Computed values

clean amorphous HfO₂, reaction Mo(CO)6 → MoC6O6* (in which its C bonds to the surface's O), lateral cell area 1.19 nm², under 10 Pa of gas / transition-state theory on ωB97M-V//r²SCAN+rVV10 (remark: r2SCAN+rVV10 missed its lab check on sticking probabilities; one patch of a glass that a learned potential made) / log10 of the rate constant from the adsorbed state in s⁻¹ at 250 °C 6.7